At the r2SCAN+rVV10 with HSE06 band edges level, a NbAs<sub>2</sub>(001)/Cu<sub>3</sub>NbS<sub>4</sub>(110) Schottky contact (remark: this method failed a lab check: a barrier's change between two metals on one substrate) shows a Schottky barrier to the conduction band of 1.23 eV and a Schottky barrier to the valence band of 1.35 eV.
At the r2SCAN+rVV10 with HSE06 band edges level, BeSe(110) on top of CaS(100) shows a valence band step from CaS to BeSe of -0.0585 eV and a conduction band step from CaS to BeSe of -0.118 eV.